NaPH2Se2 (C2/m) | r²SCAN+rVV10 | electron mass within layers: 0.47 m_e | electron density of states mass: 0.92 m_e | effective density of conduction states at 300 K: 2.2e+19 per cm³ | distance to the next conduction band: 1.17 eV | hole mass: 1.1 m_e | hole mass within layers: 0.83 m_e
SbAsO4 (P21/m) | r²SCAN+rVV10 | electron mass within layers: 0.87 m_e | electron density of states mass: 2.9 m_e | effective density of conduction states at 300 K: 1.3e+20 per cm³ | distance to the next conduction band: 0.00 eV | hole mass: 0.99 m_e | hole mass within layers: 0.90 m_e
GaPoBr (Pnnm) | r²SCAN+rVV10 | electron mass within layers: 0.16 m_e | electron density of states mass: 0.22 m_e | effective density of conduction states at 300 K: 2.6e+18 per cm³ | distance to the next conduction band: 0.34 eV | hole mass: 0.38 m_e | hole mass within layers: 0.27 m_e
Hf(SO4)2·4H2O (Fddd) | r²SCAN+rVV10 | electron mass within layers: 4.2 m_e | electron density of states mass: 8.0 m_e | effective density of conduction states at 300 K: 5.7e+20 per cm³ | distance to the next conduction band: 0.00 eV | hole mass: 6.3 m_e | hole mass within layers: 6.6 m_e
C12H24Cl2N4NiO18Sr2 (P-1) | r²SCAN+U+rVV10 | electron mass within layers: 25 m_e | electron density of states mass: 9.2 m_e | effective density of conduction states at 300 K: 7e+20 per cm³ | distance to the next conduction band of its spin: 0.02 eV | distance to the conduction bottom of the other spin: 0.02 eV | hole mass: 15 m_e
CaSb2F12 (C2) | r²SCAN+rVV10 | electron mass within layers: 0.87 m_e | electron density of states mass: 0.83 m_e | effective density of conduction states at 300 K: 1.9e+19 per cm³ | distance to the next conduction band: 0.74 eV | hole mass: 16 m_e | hole mass within layers: 10 m_e
US2Cl2 (C2/m) | r²SCAN+rVV10 | electron mass within layers: 18 m_e | electron density of states mass: 9.2 m_e | effective density of conduction states at 300 K: 7.1e+20 per cm³ | distance to the next conduction band of its spin: 0.00 eV | hole density of states mass: 28 m_e | effective density of valence states at 300 K: 3.8e+21 per cm³
TbBiBr6 (C2) | r²SCAN+rVV10 | electron mass within layers: 2.5 m_e | electron density of states mass: 4.5 m_e | effective density of conduction states at 300 K: 2.4e+20 per cm³ | distance to the next conduction band: 0.04 eV | hole mass: 2.0 m_e | hole mass within layers: 1.9 m_e
Mn5SnBr12 (C2/m) | r²SCAN+U+rVV10 | electron mass within layers: 1.1 m_e | electron density of states mass: 3.5 m_e | effective density of conduction states at 300 K: 1.6e+20 per cm³ | distance to the next conduction band of its spin: 0.00 eV | distance to the conduction bottom of the other spin: 0.35 eV | hole mass: 3.8 m_e
GaSe2 (P-1) | r²SCAN+rVV10 | electron mass within layers: 1.1 m_e | electron density of states mass: 1.5 m_e | effective density of conduction states at 300 K: 4.8e+19 per cm³ | distance to the next conduction band: 0.26 eV | hole mass: 1.6 m_e | hole mass within layers: 2.1 m_e
PtVS4 (P1) | r²SCAN+rVV10 | electron mass within layers: 0.89 m_e | electron density of states mass: 2.6 m_e | effective density of conduction states at 300 K: 1.1e+20 per cm³ | distance to the next conduction band of its spin: 0.52 eV | hole mass: 1.7 m_e | hole mass within layers: 1.3 m_e
CmPSe4 (P-1) | r²SCAN+rVV10 | electron mass within layers: 0.64 m_e | electron density of states mass: 1.4 m_e | effective density of conduction states at 300 K: 4e+19 per cm³ | distance to the next conduction band of its spin: 0.35 eV | hole mass: 1.8 m_e | hole mass within layers: 1.8 m_e
KPuBr4 (C2/m) | r²SCAN+rVV10 | electron mass within layers: 5.0 m_e | electron density of states mass: 8.1 m_e | effective density of conduction states at 300 K: 5.7e+20 per cm³ | distance to the next conduction band of its spin: 0.23 eV | distance to the conduction bottom of the other spin: 1.66 eV | hole mass within layers: 50 m_e
Hg3(SO4)2(OH)2·H2O (C2/c) | r²SCAN+rVV10 | electron mass within layers: 0.49 m_e | electron density of states mass: 0.52 m_e | effective density of conduction states at 300 K: 9.3e+18 per cm³ | distance to the next conduction band: 0.50 eV | hole mass: 4.6 m_e | hole mass within layers: 3.9 m_e
TiSnF6 (P2/c) | r²SCAN+rVV10 | electron mass within layers: 4.1 m_e | electron density of states mass: 4.1 m_e | effective density of conduction states at 300 K: 2.1e+20 per cm³ | distance to the next conduction band: 0.13 eV | hole mass: 2.1 m_e | hole mass within layers: 2.2 m_e
SnSiSe3 (P21/c) | r²SCAN+rVV10 | electron mass within layers: 0.60 m_e | electron density of states mass: 1.8 m_e | effective density of conduction states at 300 K: 5.9e+19 per cm³ | distance to the next conduction band: 0.01 eV | hole mass: 0.85 m_e | hole mass within layers: 0.62 m_e